A (11-20) slab of potassium lutetium tetrafluoride in R-3m (d_slab = 3.9 Å) was studied in optB88-vdW, where its ionization potential (IP) equals 7.45 eV.
A (100) slab of GaLiSSe in Pmn21 (d_slab = 5.8 Å) was studied in DFT (PBE), where its ionization potential (IP) equals 5.69 eV.
A (0001) slab of α-quartz silica (d_slab = 9.1 Å) was studied in DFT (r2SCAN), where its ionization potential (IP) equals 8.71 eV. Experiment gives SiO2 (amorphous) an ionisation energy of 9.4 eV.
Within PBEsol+D3(BJ), a (110)-oriented slab of SnSeS (roughly 8 Å in thickness, a {100} face of the cubic parent, outermost sulfur substituted with tellurium) is found to have an ionization potential (IP) of 5.39 eV.
Within SCAN, a two-dimensional structure of SnSb2Te4 is found to have an ionization potential (IP) of 4.90 eV.
A (10-11) slab of Zn2CaAs2 in P-3m1 (d_slab = 12.9 Å) was studied in DFT (PBE), where its ionization potential (IP) equals 4.62 eV.
Within DFT (PBEsol), a (110)-oriented slab of silicon disulfide (thickness ≈ 10 Å, Te substituted for the outermost S) is found to have an ionization potential (IP) of 5.81 eV.
A (11-20) slab of In4NP3 in R3m (d_slab = 10.2 Å) was studied in PBE0, where its ionization potential (IP) equals 5.93 eV.